Computed values

Calculations on CuSrLiCl₃F₃ (No. 1) with SevenNet-0 (machine-learned potential) (remark: not the ground state; doubtful: the cell and its end members may not have kept one structure) yield an energy of mixing from LiSrCuF6 and LiSrCuCl6 in the P312 structure of -15.51 meV/atom.